Calculated properties

| Crystal | Space group | Case | Functional | Remark | Result |
|---|---|---|---|---|---|
| tetragonal Li-Zr-Pt compound LiZrPt2 | P4/mmm, No. 123 | - | HSE06 | - | theoretical E_g 0.0 eV |
| hexagonal La-Ga compound LaGa2 | P6/mmm, No. 191 | - | HSE06 | - | lowest optical-branch frequency at the BZ center (negative for an imaginary mode) 62.73 1/cm |
| orthorhombic Ga-Al-Bi compound GaAlBi2 | Pmm2, No. 25 | -1.5% isotropic strain within the (001) plane | BEEF-vdW | - | average volume per atom 34 Å³/atom |
| orthorhombic Co-Cu-Ni-Ag compound Co2Cu2NiAg | Amm2, No. 38 | - | BEEF-vdW | doubtful: it includes the strain energy of another functional's geometry | formation energy from the elements 0.3 eV atom⁻¹ |